Simulation summary

formula  symmetry  case  functional  remark  result
gaseous C6HF5  -  name: pentafluorobenzene  binary-encounter-Bethe (BEB) theory on G0W0 levels//ωB97X-D3(BJ)  not checked against measurements  electron-impact TICS at 70 eV 15.0 Å²; electron-impact TICS at 100 eV 15.7 Å²; electron-impact TICS at 200 eV 13.9 Å²; electron-impact TICS at 500 eV 8.94 Å²; electron-impact TICS at 1000 eV 5.63 Å²
rs-AlN with 12.5 cation% Li and 25 cation% Si  -  stress-free, one quasi-random Al30Si12Li6N48 cell  LDA  the same calculation in r2SCAN+rVV10 missed its lab check  relative energy with respect to the wurtzite phase 220.2 meV per formula unit
F-covered Si(100)-p(2×1) with all dimers doubly occupied (one F per dimer Si)  -  N atom (in C9H17HfN2; bonded to 2 C and Hf; one of 2 alike) of reacted HfCp(NMe2)3 (split into C9H17FHfN2 (with F from the slab, with no bond to the surface) and C2H6N (on Si)), coverage 0.85 per nm²  r2SCAN ΔSCF on r2SCAN+rVV10 geometries  its lab check passed, but had no case like this; other products may be lower  N 1s BE (vs. E_vac of the adsorbate-free surface, one-point calibration to experiment) 403.44 eV
amorphous oxide of Ga and Zn in the atomic ratio 1:1  -  Ga atom (bonded to 4 O; 1.98 Å from the defect) at an O vacancy (charge 0; the missing O was bonded to 2 Ga and 1 Zn; nearest metals Ga at 1.4 Å, Zn at 1.9 Å, Ga at 2.0 Å, Ga at 3.3 Å and Ga at 3.4 Å)  r2SCAN  such values missed their lab check; a learned potential made the glass  C_Q(⁷¹Ga) 20.9 MHz; asymmetry parameter of the nuclear quadrupole interaction 0.73
V_O defect in the interface region of HfO₂ on GaN(0001)  -  1.5 Å into the amorphous HfO2 from interface 2, the N face, (000-1), of GaN against HfO2, at a site bonded to 3 Hf  r2SCAN  one site in one model; the defect moves or rebonds away from this site; the same calculation in HSE06 missed its lab check  spacing of the (q/q−1) and (q+1/q) charge transition levels, U_eff = ε(q/q−1) − ε(q+1/q), at q = 0 1.81 eV; spacing of the (q/q−1) and (q+1/q) charge transition levels, U_eff = ε(q/q−1) − ε(q+1/q), at q = -1 -0.08 eV
clean wz-ZnO(101̄0) surface  -  O atom (bonded to H and C, and to Zn of the surface; donating an H bond to O) of intact adsorbed EtOH, coverage 0.75 per nm²  PBEsol ΔSCF on r2SCAN+rVV10 geometries  not checked against measurements  O 1s CLS vs. O bonded to H and C in gas-phase ethanol -0.89 eV
amorphous SiO₂ film with Mo(110) top and bottom electrodes and 1.8 × 10¹⁴ cm⁻² of extra oxygen  -  O atom (bonded to 1 Si at 1.57 Å and 1 Mg at 1.84 Å with an angle of 123°; bonded to the added Mg; 4.6 Å into the amorphous SiO2 from the electrode's outer plane) at Mg on Si's site (3.2 Å into the amorphous SiO2 from the electrode's outer plane) in a stack  LAK ΔSCF on r2SCAN geometries  atoms' shifts narrowly missed their lab check; one small model of the interface; the stack has a lower, rebuilt form; includes a wider rearrangement of the stack; the oxide's binding energies are probably too high  O 1s core-electron binding energy (CEBE) from the Fermi level, with one-line calibration to experiment 530.58 eV
reaction [Au(C₂H₃O₂)(H₂O)₃]²⁺ + C₂H₃O₂⁻ ⇌ [Au(C₂H₃O₂)₂(H₂O)₂]⁺ + H₂O in aqueous solution  -  ligand, in any protonation state: acetate  r2SCAN-D4/SMD//B3LYP-D4 with 12 explicit outer waters  the same calculation in ωB97M-V/SMD missed its lab check; the method's mean absolute error on like measurements is 2.9 log units  log K for binding at 25 °C 6.0
a free-standing (101) film of 6 cation layers cut from anatase (I41/amd) TiO2  -  2×1 cell, bare, doped with 2 Ga for Ti and 1 O vacancy per 39 Å² cell, dopants in the outermost cation layer  r2SCAN+rVV10  not checked against measurements; the k-mesh can miss a band edge  vacuum level on the side nearer the dopants minus the valence band edge energy 7.25 eV; ionization energy (IE) on the side opposite the dopants 7.71 eV; electron affinity (E_vac − EC), near-dopant face 4.61 eV; electron affinity χ on the far side of the film 5.07 eV; calculated bandgap (counting any surface states) 2.6 eV
rhombohedral lanthanum aluminate  -  Hf-for-Al substitution neighboring a Si-for-Al substitution, charge +2, C1 symmetry, atom: the defect's Si, with 6 O as neighbours  PBEsol at r2SCAN's lattice  -  highest single-atom vibrational wavenumber with all other atoms frozen 520 1/cm
α-cristobalite SiO₂(101) slab with a surface Cl density of 4.9 atoms/nm²  -  C atom (in C2H6Al; bonded to 3 H and Al; one of 2 alike) of reacted AlMe3 (split into C2H6AlCl (with Cl from the slab, with no bond to the surface) and CH3 (on Si)), coverage 0.61 per nm²  PBEsol ΔSCF on r2SCAN+rVV10 geometries  not checked against measurements; other products may be lower  C 1s binding energy shift relative to C bonded to 3 H and Al in gas-phase trimethylaluminum -0.46 eV
Ni₂Al₃  P3̄m1, trigonal  La diffusion via vacancies, on Al's site, paired with a vacancy of Al  PBEsol on r2SCAN geometries  not checked against measurements; the host rearranges differently round the pair and the lone vacancy  solute–vacancy binding energy (positive = attractive) 3.02 eV